First-principles data

[r2SCAN+rVV10] a free-standing (101) film of 2 cation layers cut from rutile (P42/mnm) TiO2, bare (remark: not checked against measurements; it may have no barrier to the lower form; only metastable): relative energy (vs. this slab's lowest-energy structure found) = 109 meV per cation